Crystal  System  Functional  Remark  Result
Zn2SnO4 (P4122) containing 7.7×10²⁰ cm⁻³ substitutional Ge on Zn sites (3.12% site fraction)  ordered array of neutral impurities, 6 nearest-neighbor O, pure host's r2SCAN lattice, local symmetry 2, spin-orbit coupling neglected  LAK on r2SCAN geometries  not checked against measurements; another form is close in energy, and other methods may prefer it  shift of the valence band edge on doping (aligned at the host's cores) -0.027 eV; spectral weight kept by the valence band edge 90 %; share of the valence band edge on Ge 0.0 %; shift of the conduction band edge on doping (aligned at the host's cores) -0.160 eV; spectral weight kept by the conduction band edge 97 %; share of the conduction band edge on Ge 2.5 %
InAlP2 (P-4m2) with 6.25% of the P sites occupied by O (1.4×10²¹ cm⁻³)  ordered alloy, neutral dopants in a periodic supercell, undoped r2SCAN lattice parameters, without SOC  LAK on r2SCAN geometries  not checked against measurements  shift of the valence band edge on doping (aligned at the host's cores) -0.096 eV; spectral weight kept by the valence band edge 81 %; share of the valence band edge on O 1.3 %; spin splitting of the valence band edge (minority minus majority) 0.021 eV; shift of the conduction band edge on doping (aligned at the host's cores) 0.146 eV; spectral weight kept by the conduction band edge 69 %
CdTe (F-43m) at a substitutional Cl doping level of 4.5×10²⁰ cm⁻³ (Te-site dopant fraction x = 3.12%)  periodic impurity array (q = 0), undoped r2SCAN+rVV10 latt. params., w/o SOC  LAK on r2SCAN geometries  not checked against measurements  shift of the valence band edge on doping (aligned at the host's cores) -0.062 eV; spectral weight kept by the valence band edge 95 %; share of the valence band edge on Cl 0.4 %; shift of the conduction band edge on doping (aligned at the host's cores) -0.161 eV; spectral weight kept by the conduction band edge 92 %; share of the conduction band edge on Cl 1.5 %
Sb-doped 2H-WS2 (P63/mmc, 6.25% of S sites substituted, 2.3×10²¹ cm⁻³)  ordered uncharged dopants in a bulk layered crystal, r2SCAN+rVV10-optimized lattice of the undoped material, spin-orbit effects ignored  TASK on r2SCAN+rVV10 geometries  not checked against measurements; its carriers are neither clearly free nor bound  shift of the valence band edge on doping (aligned at the host's cores) 0.201 eV; spectral weight kept by the valence band edge 92 %; share of the valence band edge on Sb 4.1 %; spin splitting of the valence band edge (minority minus majority) 0.056 eV; shift of the conduction band edge on doping (aligned at the host's cores) -0.001 eV; spectral weight kept by the conduction band edge 90 %
GaP (F-43m) at a substitutional B doping level of 7.7×10²⁰ cm⁻³ (Ga-site dopant fraction x = 3.12%)  periodic dopants in the neutral charge state, lattice vectors of the r2SCAN-relaxed undoped host, spin-orbit effects omitted  TASK on r2SCAN geometries  not checked against measurements  shift of the valence band edge on doping (aligned at the host's cores) 0.011 eV; spectral weight kept by the valence band edge 98 %; share of the valence band edge on B 0.4 %; shift of the conduction band edge on doping (aligned at the host's cores) -0.046 eV; spectral weight kept by the conduction band edge 91 %; share of the conduction band edge on B 2.6 %
ZnO (P63mc) with Bi on 6.25% of the Zn sites (2.6×10²¹ cm⁻³)  periodic array of neutral dopants, at the undoped r2SCAN lattice, no spin-orbit coupling  LAK on r2SCAN geometries  not checked against measurements  shift of the valence band edge on doping (aligned at the host's cores) 0.055 eV; spectral weight kept by the valence band edge 76 %; share of the valence band edge on Bi 0.0 %; shift of the conduction band edge on doping (aligned at the host's cores) 0.643 eV; spectral weight kept by the conduction band edge 63 %; share of the conduction band edge on Bi 9.3 %
InGaZnO4:La (R3m, 11.1% substitution on the Ga site, [La] = 1.4×10²¹ cm⁻³)  crystal with separate Ga and Zn layers, neutral dopants in a periodic supercell, undoped r2SCAN lattice parameters, without SOC  LAK on r2SCAN geometries  not checked against measurements  shift of the valence band edge on doping (aligned at the host's cores) 0.024 eV; spectral weight kept by the valence band edge 93 %; share of the valence band edge on La 0.1 %; shift of the conduction band edge on doping (aligned at the host's cores) 0.158 eV; spectral weight kept by the conduction band edge 89 %; share of the conduction band edge on La 1.1 %
heavily cerium-doped In2O3 (Ia-3) with 6.25% indium-site substitution (1.9×10²¹ cm⁻³)  ordered array of neutral impurities, 6 nearest-neighbor O, pure host's r2SCAN lattice, local symmetry 2, spin-orbit coupling neglected  TASK on r2SCAN geometries  not checked against measurements; another form is close in energy, and other methods may prefer it; dopant states pin the Fermi level, so the carrier count is an estimate  shift of the valence band edge on doping (aligned at the host's cores) -0.072 eV; spectral weight kept by the valence band edge 93 %; share of the valence band edge on Ce 1.7 %; spin splitting of the valence band edge (minority minus majority) -0.001 eV; shift of the conduction band edge on doping (aligned at the host's cores) 0.199 eV; spectral weight kept by the conduction band edge 91 %